First-principles data

Calculations on AlIn₂Cu₃O₆(100) surface [C2/m] (7.1 Å thick film) with GGA-PBE yield an electron affinity of 5.4 eV. Calculations on the (10-11) surface of C [R-3] (4.0 Å film, hydrogen-capped) with GGA-PBEsol yield an ionization energy of 4.6 eV. With MACE-MPA-0 (machine-learned potential), we obtain for Sn₃TiNa₈O₁₂ [C2] an E_f of -2.0 eV/atom. Calculations on tantalum hemicarbide [P3̄1m] with GGA-PBEsol yield a density of 15.23 g/cm³, a nearest-neighbor distance averaged over all atoms of 2.167 Å, a unit-cell edge length a of 5.373 Å, a unit cell dimension c of 4.892 Å and an average distance between C and its 6 nearest neighbours of 2.170 Å. When Ta2C (Mo2C type) is measured, the density is 15.04 g/cm³. Calculations on aluminium tantalate(100) surface [C2/m] (5.8 Å thick film) with r²SCAN yield an ionization energy of 8.0 eV. With PET-OMat-S+D3(BJ) (machine-learned potential), we obtain for ZrHf₂S₅Se [Cm] a G_VRH of 27.66 GPa and an isotropic Young's modulus in the Voigt–Reuss–Hill (VRH) scheme of 67.51 GPa. With revPBE, we obtain for tungsten phosphide(112̄0) surface [P6̄m2] (11.2 Å thick film) a work function Φ of 4.4 eV. With GGA-PBEsol, we obtain for HgCdTe2 [I-42d] an E_f of -0.3 eV/atom. Calculations on F substituting for O (site 2 of 8) in Mg3Zn5O8 [Pm] (1 in 16) with SevenNet-0 (machine-learned potential) yield a substitutional energy of 0.3 eV. With GGA-PBEsol, we obtain for FeLaGe₃(100) surface [I4mm] (6.5 Å thick film) a nearest-neighbor distance averaged over all atoms of 2.501 Å, a slab thickness d between the centres of the outermost atoms of 4.507 Å and a minimum nearest-neighbour distance of 2.282 Å. Calculations on ordered Si₀.₅Ge₀.₅ [C2/c] with PET-OMAD-S (machine-learned potential) yield a volume per atom of 19 Å^3/atom. Calculations on zincblende aluminium phosphide [F4̄3m] with LDA yield an orientationally averaged electronic relative permittivity ε_r,∞ of 8.322, a static refractive index n(0) averaged over directions of 2.885 and a signed birefringence (n_ε − n_ω) of 0.000. In experiments on it, the electronic permittivity is 7.5 (300 K) and the refractive index is 3.03 (near the band-gap wavelength). With r²SCAN, we obtain for the (11-20) surface of Al2CO [P-6m2] (8.6 Å film) a specific surface energy of 1.4 J/m^2. Calculations on the (100) surface of CaLaAlO4 [I4mm] (5.6 Å film) with MACE-MPA-0 (machine-learned potential) yield a specific surface energy of 1.4 J/m^2. With GGA-PBEsol, we obtain for IrPd2NiGe2 [P4/nmm] a D(E) averaged from about 0.4 eV below to about 0.4 eV above E_F of 0.425 states/eV per atom. With GGA-PBEsol, we obtain for a (001) film of NaCl (about 14 Å thick, with Ag for the outermost Na) an electron affinity of 4.2 eV.